Simulation summary

Q: What does PBE give for antiferrodistortive SrTiO<sub>3</sub> (-2% biaxial strain in the (001) plane) (remark: doubtful)?
A: The hole mass (harmonic mean over directions) is 1.721 m_e.

Task: estimate the LDA result for GeBi4Te7 (P-3m1).
Answer: hole mass (harmonic mean over directions) 0.080 m_e

Q: What does r2SCAN give for LaYBr3Cl3 (P-6) (+1.5% biaxial strain in the (0001) plane) (remark: doubtful)?
A: The hole mass (harmonic mean over directions) is 1.083 m_e.

Task: estimate the TASK result for As2 Mg1 O8 Si1 (Amm2, No. 38) (-1% uniaxial strain along [010]) (remark: doubtful).
Answer: hole mass (harmonic mean over directions) 2.928 m_e

Q: What does PBE give for In4 S1 Se1 Te2 (Pm, No. 6)?
A: The hole mass (harmonic mean over directions) is 0.853 m_e.

In the lab, unstrained SiC (6H, P63mc) shows a hole mass of 1 m_e (single overall value).
Q: What does revTPSS give for 2H-SiC (+1.6% biaxial strain in the (10-10) plane)?
A: The hole mass (harmonic mean over directions) is 0.648 m_e.

Q: What does PBE give for Ag3PO4 (C2/c) (-2% biaxial strain in the (010) plane)?
A: The hole mass (harmonic mean over directions) is 1.604 m_e, the energy relative to the unstrained cell is 2.442 meV/atom and the mean in-plane stress, positive in tension is -1.217 GPa.

Task: estimate the PBEsol result for Na1 P1 Pd1 Se4 (I4/mcm, No. 140) (-1% biaxial strain in the (100) plane).
Answer: hole mass (harmonic mean over directions) 1.044 m_e, energy relative to the unstrained cell 1.192 meV/atom and mean in-plane stress, positive in tension -0.660 GPa

Q: What does AM05 give for Cs2 F6 Fe1 Na1 (Fm-3m, No. 225) (remark: doubtful)?
A: The hole mass (harmonic mean over directions) is 8.002 m_e.

Q: What does PBEsol give for Ge1 Li1 N1 O1 (Pca2<sub>1</sub>, No. 29)?
A: The hole mass (harmonic mean over directions) is 0.821 m_e.

Q: What does r2SCAN give for Cl6 In1 K1 Na1 Rb1 (F-43m, No. 216) (remark: doubtful)?
A: The hole mass (harmonic mean over directions) is 1.615 m_e.

Q: What does LDA give for ilmenite NaBiO3 (R-3) (remark: doubtful)?
A: The hole mass (harmonic mean over directions) is 4.396 m_e.

As measured, GaSe (phase not stated) has a hole mass of 0.5 m_e (density-of-states, approximate value, p-type, Hall constant).
Q: What does optB88-vdW give for gamma-GaSe (+1% biaxial strain in the (0001) plane) (remark: doubtful: the gap is so narrow that the bands may be inverted)?
A: The hole mass (harmonic mean over directions) is 0.109 m_e.

Q: What does AM05 give for N5 Sb3 (Cmcm, No. 63) (-1.2% uniaxial strain along [001]) (remark: doubtful: the gap is so narrow that the bands may be inverted)?
A: The hole mass (harmonic mean over directions) is 2.759 m_e.

Task: estimate the LDA result for Mo1 S1 Se1 (P-6m2, No. 187) (+0.75% biaxial strain in the (0001) plane).
Answer: hole mass (harmonic mean over directions) 0.774 m_e

Task: estimate the PBEsol result for a two-dimensional (2D) nanosheet of Bi4 Sb2 Se9.
Answer: hole mass (harmonic mean over directions) 0.732 m_e